Simulation summary

When rhombohedral Mg2CdCu4O7 [R3m] is calculated with MACE-MPA-0 (machine-learned potential), the shear modulus (Hill average) is 22.39 GPa, the Young's modulus (Hill average) is 63.13 GPa, the elastic constant C11 is 164.1 GPa, the elastic constant C12 is 99.12 GPa, the elastic constant C13 is 83.65 GPa and the elastic constant C33 is 184.8 GPa. We ran MACE-MPA-0 (machine-learned potential) on trigonal Sc3Ag2Cu [P-3m1] and found that its shear modulus (Hill average) is 33.66 GPa, its Young's modulus (Hill average) is 87.57 GPa, its elastic constant C11 is 123.5 GPa, its elastic constant C12 is 51.94 GPa, its elastic constant C13 is 44.51 GPa and its elastic constant C33 is 130.5 GPa. When Cu2Zn2SSe3 [Cmmm] is calculated with PET-MAD-S 1.6 (machine-learned potential), the shear modulus (Hill average) is 39.22 GPa, the Young's modulus (Hill average) is 102.8 GPa, the Poisson's ratio (Hill average) is 0.310, the longitudinal speed of sound in a polycrystal is 4.715 km/s, the transverse speed of sound in a polycrystal is 2.474 km/s and the elastic Debye temperature is 320.0 K. We ran MACE-MPA-0 (machine-learned potential) on tetragonal HfTiCoSi2 [I-4m2] and found that its shear modulus (Hill average) is 29.74 GPa, its Young's modulus (Hill average) is 83.61 GPa, its elastic constant C11 is 165.1 GPa, its elastic constant C12 is 147.1 GPa, its elastic constant C13 is 119.5 GPa and its elastic constant C33 is 233.2 GPa. When tetragonal CoCu3 [I4/mmm] is calculated with MACE-MPA-0 (machine-learned potential), the shear modulus (Hill average) is 58.27 GPa, the Young's modulus (Hill average) is 153.7 GPa, the elastic constant C11 is 175.8 GPa, the elastic constant C12 is 125.2 GPa, the elastic constant C13 is 121.0 GPa and the elastic constant C33 is 185.6 GPa. We ran MACE-MPA-0 (machine-learned potential) on tetragonal Sc2FeCo [P4/mmm] and found that its shear modulus (Hill average) is 47.40 GPa, its Young's modulus (Hill average) is 125.5 GPa, its elastic constant C11 is 204.3 GPa, its elastic constant C12 is 76.14 GPa, its elastic constant C13 is 75.90 GPa and its elastic constant C33 is 205.8 GPa. We ran PET-OMat-S (machine-learned potential) on Ru5Co2Ni5 [C2/m] and found that its shear modulus (Hill average) is 107.0 GPa, its Young's modulus (Hill average) is 275.9 GPa, its Poisson's ratio (Hill average) is 0.289, its longitudinal speed of sound in a polycrystal is 5.849 km/s, its transverse speed of sound in a polycrystal is 3.185 km/s and its elastic Debye temperature is 461.7 K. We ran PET-OMat-S (machine-learned potential) on tetragonal LuPt2Ni [P4/mmm] and found that its shear modulus (Hill average) is 74.84 GPa, its Young's modulus (Hill average) is 195.0 GPa, its elastic constant C11 is 229.0 GPa, its elastic constant C12 is 130.5 GPa, its elastic constant C13 is 131.8 GPa and its elastic constant C33 is 239.6 GPa. When orthorhombic ScNbF8 [Amm2] is calculated with PET-MAD-S 1.6+D3(BJ) (machine-learned potential), the shear modulus (Hill average) is 34.46 GPa, the Young's modulus (Hill average) is 82.16 GPa, the Poisson's ratio (Hill average) is 0.192, the longitudinal speed of sound in a polycrystal is 4.701 km/s, the transverse speed of sound in a polycrystal is 2.902 km/s and the elastic Debye temperature is 419.1 K. We ran rev-vdW-DF2 on trigonal ZrP2O6F2 [P-3m1] and found that its shear modulus (Hill average) is 29.55 GPa, its Young's modulus (Hill average) is 70.31 GPa, its elastic constant C11 is 162.5 GPa, its elastic constant C12 is 55.38 GPa and its elastic constant C13 is 18.06 GPa. When tetragonal Sb2AlP2As [I4/mmm] is calculated with r2SCAN meta-GGA, the shear modulus (Hill average) is 57.83 GPa, the Young's modulus (Hill average) is 141.2 GPa, the elastic constant C11 is 162.3 GPa, the elastic constant C12 is 75.06 GPa, the elastic constant C13 is 19.54 GPa and the elastic constant C33 is 207.6 GPa. When LaNiO2 [P4/mmm] is calculated with HSE06 hybrid DFT (remark: doubtful), the shear modulus (Hill average) is 67.74 GPa, the Young's modulus (Hill average) is 177.2 GPa, the elastic constant C11 is 308.4 GPa, the elastic constant C12 is 127.1 GPa, the elastic constant C13 is 66.33 GPa and the elastic constant C33 is 261.7 GPa. We ran MACE-MPA-0 (machine-learned potential) on Ti5WCu4 [P4/mmm] and found that its shear modulus (Hill average) is 41.73 GPa, its Young's modulus (Hill average) is 112.3 GPa, its elastic constant C11 is 159.7 GPa, its elastic constant C12 is 119.7 GPa, its elastic constant C13 is 105.7 GPa and its elastic constant C33 is 129.4 GPa. We ran DFT (PBEsol) on InAlB2As4 [I-42m] and found that its shear modulus (Hill average) is 53.41 GPa, its Young's modulus (Hill average) is 133.5 GPa, its elastic constant C11 is 129.4 GPa, its elastic constant C12 is 65.70 GPa and its elastic constant C13 is 60.83 GPa. When monoclinic Tl5HF4 [C2/m] is calculated with PET-MAD-S 1.6 (machine-learned potential), the shear modulus (Hill average) is 8.11 GPa, the Young's modulus (Hill average) is 22.46 GPa, the Poisson's ratio (Hill average) is 0.385, the longitudinal speed of sound in a polycrystal is 2.236 km/s, the transverse speed of sound in a polycrystal is 0.968 km/s and the elastic Debye temperature is 117.8 K. When tetragonal CsLi2Br3 [P-4m2] is calculated with AM05, the shear modulus (Hill average) is 7.51 GPa, the Young's modulus (Hill average) is 19.47 GPa, the elastic constant C11 is 28.40 GPa, the elastic constant C12 is 7.53 GPa and the elastic constant C13 is 12.56 GPa.